First-principles data

Crystal; Symmetry; Case; Theory; Remark; Result
Pd6BBi2; Fm-3m; -; GGA-PBEsol; -; bulk modulus B 147 GPa
YPtAuIn; F-43m, cubic; -; GGA-PBEsol; -; mean density of states in a window of roughly ±0.4 eV centred on EF 0.457 states/eV per atom
KFeCr2O8; C2/m, monoclinic; neutral chromium self-interstitial, 36 atoms/cell; r²SCAN; not the ground state; maximum atomic displacement in the host lattice 0.673 angstrom
SrMg2Sn2; P4/nmm, tetragonal; -; r²SCAN; -; ΔEf -0.5 eV/atom
AmCl3; P63/m, hexagonal; neutral americium-site vacancy, 24 atoms/cell; GGA-PBEsol; -; "average nearest-neighbor outward relaxation at the defect site 0.100 angstrom; maximum atomic displacement in the host lattice 0.168 angstrom"
In2TeSe; Cm; sheet, 4 layers; DFT-LDA; doubtful; E_vac − E_CBM 4.4 eV
VCu5Al2; Pmmm, orthorhombic; neutral aluminum antisite on the copper site (next to 4 Al, 2 Cu and 2 V), supercell size: 32 atoms, reference: pure elements; r2SCAN+rVV10; doubtful: it includes the strain energy of another functional's geometry; E_f 0.2 eV
SnSi3C (11-20) surface; R3m, rhombohedral; film thickness 5.5 Å; r2SCAN+SOC; doubtful: it includes the strain energy of another functional's geometry; surface energy 0.9 J m⁻²
MgLa2Ga2; -; (100) film, about 8 Å thick (on the ordered crystal's own axes), with Sn for the outermost Ga; HSE; -; theoretical Eg 0.0 eV
LaRh4Sn6 (001) surface; I-42m, tetragonal; film thickness 4.8 Å; BLYP; doubtful: it includes the strain energy of another functional's geometry; surface energy 0.6 J m⁻²
PdAg3; -; film, in (100) orientation,, approximately 12 Å in thickness, {0001}-oriented in the parent hexagonal frame, gold in place of the outermost silver; MS1; -; theoretical Eg 0.0 eV
Cd2GeAs4; Pnma, orthorhombic; aluminum substituting for arsenic (3-fold site), substituted fraction x = 1/16; HSE; -; "theoretical widest gap in the density of states around EF 0.622 eV; theoretical ε(lowest unoccupied) − ε(highest occupied) 0.622 eV"